Formula & System & Method & Remark & Result \\
\hline
O vacancy close to the SiO$_2$/Al$_{0.25}$Ga$_{0.75}$N interface for the two polar orientations of Al$_{0.25}$Ga$_{0.75}$N & 1.4 Å into amorphous SiO$_2$ from interface 2 (N face, (000$\bar{1}$), of Al$_{0.25}$Ga$_{0.75}$N), site bonded to 2 Si, E$_F$ at the Al$_{0.25}$Ga$_{0.75}$N VBM, relative to O$_2$ molecules & hybrid DFT (HSE06) & one site in one model; not converged with the cell's size; not checked against measurements & formation energy (charge +2) 0.85 eV \\
interstitial H near the interface of ZrO2/SiO2 on Si(001) & 1.0 Å into the amorphous ZrO2 from interface 3, the second interface of SiO2 with ZrO2, bonded to 1 O at charge +1, bonded to 2 Zr at charge -1, Fermi level at the VBM of Si, against H2 molecules & HISS & one site in one model; the H stays a proton, with its electrons on the stack's own atoms; not checked against measurements & formation energy (charge 0) 1.70 eV \\
H adatom on Ir(111) with 2.5 Me-amd per nm² preadsorbed & 1.61 nm² cell, Me-amd: N,N'-dimethylacetamidinate & rev-vdW-DF2 & this method missed its lab check on clean surfaces & formation energy (against H2(g)) -0.49 eV \\
PH adsorbate on Al/Cu-terminated θ-phase CuAl$_2$(101) & - & rev-vdW-DF2 & this method missed its lab check & formation energy (against PH3(g) and H2(g)) -0.75 eV \\
CH$_3$CH$_2$CH$_2$C adsorbed on Al/Cu-terminated η2-CuAl(001) (axes b < c < a) & - & r2SCAN+rVV10//rev-vdW-DF2 & the same calculation in rev-vdW-DF2 missed its lab check & formation energy (against CH4(g) and H2(g)) 3.59 eV \\
Co(CO)$_2$/CoAl(110) adsorption system (Al/Co-terminated, 5.5 AlCl/nm² preadsorbed) & 0.91 nm² surface supercell & r2SCAN+rVV10//rev-vdW-DF2 & the same calculation in rev-vdW-DF2 missed its lab check on clean surfaces; the layer rearranges into a higher form than its reference, and a lower one may exist; the slab's lower magnetic state isn't used & formation energy (against Co(s), CH4(g), H2O(g) and H2(g)) 2.67 eV \\
COOH* on cod-precovered Ru(0001) (1.3 cod/nm²) & 1.59 nm² cell, cod: 1,5-cyclooctadiene & RPBE//rev-vdW-DF2 & the same calculation in rev-vdW-DF2 missed its lab check on clean surfaces & formation energy (against H2O(g), CH4(g) and H2(g)) 1.81 eV \\
SiHOCH(CH$_3$)$_2$ adsorbate on a Si/Ti-terminated (131) slab of C54-type TiSi$_2$ (bulk axes a < b < c) & - & RPBE//rev-vdW-DF2 & the same calculation in rev-vdW-DF2 missed its lab check & formation energy (against CH4(g), H2O(g), SiH4(g) and H2(g)) 1.15 eV \\
Pt(PF$_3$)$_3$_ads on platinum (111) & - & r2SCAN+rVV10//rev-vdW-DF2 & the same calculation in rev-vdW-DF2 missed its lab check; some starts fell apart, so it may be short-lived & formation energy (against Pt(s), HF(g), PH3(g) and H2(g)) -8.45 eV \\
SiClF adsorbed on Si-terminated HfSi(210) (axes b < c < a) & - & r2SCAN+rVV10//rev-vdW-DF2 & the same calculation in rev-vdW-DF2 missed its lab check & formation energy (against HF(g), SiH4(g), HCl(g) and H2(g)) -2.98 eV \\
Zr(cyclo[C(CH2)CHCHCHCH])(MeCp) adsorbed on Si-terminated ZrSi2(021) (axes c < a < b) & - & RPBE//rev-vdW-DF2 & the same calculation in rev-vdW-DF2 missed its lab check & formation energy (against Zr(s), CH4(g) and H2(g)) 12.51 eV \\
interstitial H near the interface of orthorhombic HfO2(100) on amorphous SiO2 & 1.0 Å into the amorphous SiO2 from interface 2, bonded to 1 O at charge +1, bonded to 1 Hf + 1 Si at charge -1, Fermi level at the VBM of orthorhombic HfO2, against H2 molecules & HISS & one site in one model; the H stays a proton, with its electrons on the stack's own atoms; not checked against measurements & formation energy (charge 0) 1.08 eV \\